reaction Mo((CH3)3CN)2Cl2(g) + 2 Zn(C2H5)2(g) → Mo(s) + 2 Zn(C2H5)Cl(g) + 2 CH3C(CH2)CH3(g) + 2 C2H4(g) + 2 H2(g) + N2(g) / r2SCAN+rVV10//rev-vdW-DF2 (remark: this method missed its lab check, putting depositions too far uphill) / reaction energy without zero-point or thermal corrections 3.03 eV / Δ_rG at 200 °C, p_i = 1 bar for every gas -1.79 eV / Δ_rG at 300 °C, p_i = 1 bar for every gas -2.65 eV / Δ_rG at 400 °C, p_i = 1 bar for every gas -3.51 eV
reaction Ru(EtCp)(dmpd)(g) + 28 H2O(g) → Ru(s) + 14 CO2(g) + 38 H2(g), dmpd: 2,4-dimethylpentadienyl / rev-vdW-DF2 (remark: this method missed its lab check, putting depositions too far uphill) / reaction energy without zero-point or thermal corrections 13.63 eV / Δ_rG at 200 °C, p_i = 1 bar for every gas -4.91 eV / Δ_rG at 300 °C, p_i = 1 bar for every gas -7.37 eV / Δ_rG at 400 °C, p_i = 1 bar for every gas -9.93 eV